Calculated properties

- fluorine occupying one sulfur site in a single layer of 2H-MoS₂ in vacuum with both in-plane lattice constants expanded by 4%: r2SCAN+rVV10 (remark: a lower bound, as the guest's own compounds aren't counted; not checked against measurements) formation energy when neutral (Mo-rich, with F from F2 gas) -1.90 eV, formation energy when neutral (S-rich, with F from F2 gas) -0.59 eV
- reaction Rh(acac)(cod)* → Rh(cod)* + acac* on Rh(111) precovered with 4.5 C2H5 per nm², 1.57 nm² cell, acac: acetylacetonate, cod: 1,5-cyclooctadiene: harmonic transition-state theory on r2SCAN+rVV10//rev-vdW-DF2 (remark: the same calculation in rev-vdW-DF2 missed its lab check on clean surfaces' barriers; the barrier may be too high, as the path starts above the reactants' lowest state; the slab's lower magnetic state isn't used; may be too fast, as any rise to the separated fragments isn't counted) log10 of the forward rate constant in s⁻¹ (200 °C) 0.2, log10 of the forward rate constant in s⁻¹ (300 °C) 2.0, log10 of the forward rate constant in s⁻¹ (400 °C) 3.2, log10 of the reaction probability per collision from the gas (300 °C, if the layer doesn't block it) -7.7
- gas-phase formation of W(OH)₃Cl₂ and HCl from W(OH)₂Cl₃ and H₂O by protonolysis: ωB97X-D3(BJ) W-Cl distance (reacting bond in the first reactant) 2.37 Å, W-Cl Mayer bond order (reacting bond in the first reactant) 0.90, Hirshfeld charge on the W in the first reactant 0.66 e, H-O distance (reacting bond in the second reactant) 0.96 Å, H-O Mayer bond order (reacting bond in the second reactant) 1.00
- monoclinic HfO₂ (space group P2₁/c, no. 14), V_O-Hᵢ pair, O site, CN = 3 (Hf), d_avg = 2.08 Å, M = 1 μB (q = +2), 0 μB (q = +1), metastable at q = +1: DD-r2SCAN (remark: one charge is never the lowest (negative U); the pair isn't bound at some charges; such barriers missed their lab check, and real ones can be far lower) classical capture barrier from the configuration-coordinate curves (electron capture at charge +2) 0.34 eV, Marcus capture barrier (electron capture at charge +2) 0.25 eV
- gas-phase formation of Si(NH₂)₂(OCH₃)₂ and CH₃OH from Si(NH₂)(OCH₃)₃ and NH₃ by protonolysis: CCSD(T)//ωB97X-D3(BJ) reaction enthalpy at 298 K 46.4 kJ/mol
- (101) face of α-cristobalite (SiO₂) bearing 4.9 single silanols (≡Si–OH) per square nanometre, reaction O-BH2* + H2O → O-BH(OH)* + H2 (co-reactant's ligand exchange; following O-H* + BH3 → O-BH2* + H2; the grafted B is bonded to one O of the surface), computational cell spanning 1.63 nm^2: transition-state theory on HSE06-D3(BJ)//r2SCAN+rVV10 with a ωB97M-V cluster correction (remark: r2SCAN+rVV10 missed its lab check on barriers) log10 of the rate of crossing the barrier in s⁻¹ (from the gas at 1 Torr, per free site, 100 °C) -1.2, log10 of the rate of crossing the barrier in s⁻¹ (from the gas at 1 Torr, per free site, 200 °C) -1.0, log10 of the rate of crossing the barrier in s⁻¹ (from the gas at 1 Torr, per free site, 300 °C) -0.8, log10 of the rate of crossing the barrier in s⁻¹ (from the gas at 1 Torr, per free site, 400 °C) -0.7, log10 of the rate constant of crossing the barrier in s⁻¹ (from the adsorbed state, 100 °C) 0.4, log10 of the rate constant of crossing the barrier in s⁻¹ (from the adsorbed state, 200 °C) 2.8
- ordered Hf₀.₅Zr₀.₅O₂ (space group Pc, no. 7), C_O, on the O sublattice with 2 Hf and 2 Zr neighbours, average bond length 2.19 Å, total magnetization 1 μB for q = +5 and 0 μB for q = +4: DFT (r2SCAN) (remark: it has rearranged away from the named sites; one charge is never the lowest (negative U); an unsure charge correction; a lower structure may be missing; the host also self-traps holes; such energies were too low in their lab check) vertical photoionization energy (hole release from charge +5) 2.53 eV
- clean AlN(101̄0) surface, Hf atom (in C9H17HfN2; bonded to 2 N and 5 C, and to 2 N of the surface) of reacted HfCp(NMe2)3 (split into C9H17HfN2 (on Al and N) and C2H6N (on Al)), surface coverage 0.59 nm⁻²: PBEsol ΔSCF on r2SCAN+rVV10 geometries (remark: not checked against measurements; other products may be lower; less sure, as electrons probably drifted into a level that the hole pulls down; less sure for a transition metal in a compound) core-level Hf 4f7/2 binding-energy shift (relative to Hf bonded to 3 N and 5 C in gaseous HfCp(NMe2)3) 1.15 eV
- vapor-phase conversion of InCl₃ and SiF₄ into InCl₂F and SiClF₃ by exchange of ligands: CCSD(T)//ωB97X-D3(BJ) (remark: not checked against measurements; the saddle lies below the separated products; part of the path wasn't followed, so the barrier may be higher; its basis overbinds saddles with such heavy atoms, so the barrier is probably too low) transition-state enthalpy at 298 K (relative to the separated reactants, singlet path) 65.8 kJ/mol
- Si₃N₄/GaN system (polar GaN orientations), N atom (bonded to 1 H at 1.02 Å and 3 Ga at 1.92 to 1.95 Å; 3.2 Å from the defect's centre; 1.0 Å into the GaN from the interface at the N face (000-1) of GaN) at a Si dangling bond (backed by three N) with added OH (charge 0; 1.4 Å into the amorphous Si3N4 from the interface at the N face (000-1) of GaN) in a stack: hybrid DFT (HSE06) (remark: one small model of the interface) intrinsic-atomic-orbital (IAO) charge of N (ground state) -0.84 e
- the reaction Al(CH3)2Cl* → Al(CH3)2* + Cl* on Al-terminated Al3Ti(110) precovered with 8.6 CH3 per nm², 1.4 nm² cell: rev-vdW-DF2 (remark: this method missed its lab check on clean surfaces' barriers; the layer has a lower arrangement that the search missed; the saddle has no imaginary mode on a rigid slab; the surface itself rearranges; the layer rearranges into a lower form than its reference; the layer is metastable; a reactant or product has no intact minimum; the clean surface's value is doubtful) energy of the transition state less that on the clean surface, both relative to the gas 3.43 eV
- 4H-SiC, substitutional As on the Si site adjacent to substitutional vanadium on the Si site, first defect on the hexagonal (h) and second on the cubic (k) Si site, net magnetic moment 1 μB when the charge is +1 and 2 μB when it is 0: DFT (r2SCAN) (remark: such values missed their lab check) relaxation energy (charge +1, from the geometry of charge 0) 0.33 eV, Huang Rhys factor (charge +1, from the geometry of charge 0) 4.0, effective phonon energy (charge +1, along the +1/0 configuration coordinate) 73 meV, relaxation energy (charge 0, from the geometry of charge +1) 0.32 eV, Huang Rhys factor (charge 0, from the geometry of charge +1) 4.0, effective phonon energy (charge 0, along the +1/0 configuration coordinate) 72 meV